Calculated properties

the Σ73 (1 1 12)[1-10] symmetric tilt grain boundary in bcc Ta was studied in r2SCAN (remark: not checked against measurements), where its ideal work of separation equals 4.64 J/m².

the fcc Cu(001) / 3.5 O atoms per nm² / fcc Cu(001) junction (listed from the bottom up, close-packed rows parallel) was studied in RPBE (remark: the same calculation in r2SCAN missed its lab check; an idealized interface), where its W_sep,min equals 1.68 J/m².

the symmetrical tilt grain boundary (30-34)[1-210] in hcp titanium was studied in r2SCAN (remark: not checked against measurements; r2SCAN puts another bulk phase lower), where its ideal work of separation equals 3.25 J/m².

Within HSE06, the (310)-oriented twin boundary within monoclinic HfO2 (remark: not checked against measurements; a lower structure may exist) is found to have an ideal work of separation of 2.50 J/m².

the Σ85 (13 1 0)[001] symmetric tilt grain boundary in bcc W was studied in r2SCAN (remark: not checked against measurements), where its ideal work of separation equals 6.98 J/m².

a Σ = 13, (320)[001] symmetrical tilt boundary in f.c.c. Ir was studied in r2SCAN (remark: not checked against measurements), where its ideal work of separation equals 4.58 J/m².

Within RPBE, the Σ51 (117)[1-10] symmetric tilt grain boundary in fluorite NiSi2 (remark: not checked against measurements; a lower structure may exist; may depend on the cell's size) is found to have an ideal work of separation of 1.85 J/m².

Within RPBE, the Σ11 (441)/(-2-25)[1-10] asymmetric tilt grain boundary in fcc Al (remark: not checked against measurements; a lower structure may exist; the work of separation may be too high; may not be converged) is found to have an ideal work of separation of 1.38 J/m².

Within RPBE, the Σ59 (553)[1-10] symmetric tilt grain boundary in CsCl-type RuAl (remark: not checked against measurements) is found to have an ideal work of separation of 3.62 J/m².

the Σ21 (541)[-111] symmetric tilt grain boundary in bcc Nb was studied in r2SCAN (remark: not checked against measurements; may depend on the cell's size), where its ideal work of separation equals 3.83 J/m².

Within r2SCAN, the Σ = 25 (430) symmetric tilt boundary with a [001] tilt axis in fcc Au (remark: not checked against measurements; may depend on the cell's size) is found to have an ideal work of separation of 1.87 J/m².

the Σ21 (4-21)[11-2] symmetric tilt grain boundary in rock-salt HfN was studied in PBEsol (remark: not checked against measurements), where its ideal work of separation equals 3.02 J/m².

the Σ3 (22-1)/(001)[1-10] asymmetric tilt grain boundary in CsCl-type NiAl was studied in PBEsol (remark: not checked against measurements), where its ideal work of separation equals 3.98 J/m².

Within r2SCAN, the (503)[010] symmetric tilt grain boundary in β-Sn (remark: not checked against measurements; r2SCAN puts another bulk phase lower; the work of separation may be too high; the cut leaves faces that lie above the crystal's plain ones; may depend on the cell's size; the boundary is a wide layer) is found to have an ideal work of separation of 0.74 J/m².

Within r2SCAN, the Σ77 (8-23)[11-2] symmetric tilt grain boundary in CsCl-type IrAl (remark: not checked against measurements) is found to have an ideal work of separation of 3.46 J/m².

the interface between two L1_2-Al3Sc(111) slabs with 8.1 interfacial Cl atoms per nm² (layers listed bottom-up, with close-packed rows aligned and the two leads in twin orientation) was studied in RPBE (remark: the same calculation in r2SCAN missed its lab check; an idealized interface; the parted faces rebuild; a small or negative work is unsure; a lower structure may exist), where its W_sep,min equals -0.08 J/m².

Within r2SCAN, the bcc Mo(110) / 7.2 C atoms per nm² / hcp Ru(0001) junction (written bottom/top, 14:15 surface unit cells matched, mismatch strain up to 1.4%, each crystal twisted by 11° from the previous one (close-packed rows)) (remark: this method missed its lab check; an idealized interface; the parted faces rebuild; a lower structure may exist) is found to have a W_sep,min of 4.53 J/m².

the C11b WSi2 (103)[010] symmetric tilt grain boundary was studied in r2SCAN (remark: not checked against measurements), where its ideal work of separation equals 4.23 J/m².

Within r2SCAN, 7 Cl atoms per nm² between two hcp Ru(0001) crystals (layers listed bottom to top, close-packed directions aligned) (remark: this method missed its lab check; an idealized interface) is found to have a W_sep,min of 1.44 J/m².

Within PBEsol, the Σ43 (335)[1-10] symmetric tilt grain boundary in diamond-cubic C (remark: not checked against measurements) is found to have an ideal work of separation of 8.52 J/m².

Within PBEsol, a (312) twin boundary in NiSi with the MnP structure (remark: not checked against measurements; a lower structure may exist) is found to have an ideal work of separation of 3.08 J/m².

a (22-43) twin boundary in TaN with the WC structure was studied in PBEsol (remark: not checked against measurements; the cut leaves faces that lie above the crystal's plain ones), where its ideal work of separation equals 4.24 J/m².

the Σ11 (995)/(-3 -3 13)[1-10] asymmetric tilt grain boundary in diamond-cubic Si was studied in PBEsol (remark: not checked against measurements; may not be converged), where its ideal work of separation equals 2.52 J/m².

the Σ19 (331)[1-10] symmetric tilt grain boundary in rock-salt ZrN was studied in RPBE (remark: not checked against measurements), where its ideal work of separation equals 2.55 J/m².

Within PBEsol, the Σ17 (530)[001] symmetric tilt grain boundary in C11b MoSi2 (remark: not checked against measurements) is found to have an ideal work of separation of 3.56 J/m².

Within PBEsol, the Σ9 (114)[1-10] symmetric tilt grain boundary in rock-salt MgO (remark: not checked against measurements) is found to have an ideal work of separation of 2.12 J/m².

Within r2SCAN, the (011)-oriented twin boundary within monoclinic ZrO2 (remark: not checked against measurements; the cut leaves faces that lie above the crystal's plain ones; may depend on the cell's size) is found to have an ideal work of separation of 2.89 J/m².

the C54-TiSi2(001)/C (11.9 nm⁻²)/C54-TiSi2(001) junction (bottom-to-top sequence, in-plane close-packed directions aligned, indexed with a < b < c) was studied in r2SCAN (remark: this method missed its lab check; an idealized interface; the parted faces rebuild; a lower structure may exist), where its W_sep,min equals 2.56 J/m².

Within RPBE, the Σ13 (431)[-111] symmetric tilt grain boundary in fluorite CoSi2 (remark: not checked against measurements; may include another fault beside the boundary; a lower structure may exist) is found to have an ideal work of separation of 2.28 J/m².

the (212) twin boundary in rutile SnO2 was studied in r2SCAN (remark: not checked against measurements), where its ideal work of separation equals 2.58 J/m².

the Σ57 (445)[1-10] symmetric tilt grain boundary in CsCl-type RhAl was studied in RPBE (remark: not checked against measurements; a lower structure may exist), where its ideal work of separation equals 2.55 J/m².

Within RPBE, the symmetrical tilt grain boundary (10-15)[1-210] in hcp hafnium (remark: not checked against measurements; may depend on the cell's size) is found to have an ideal work of separation of 2.61 J/m².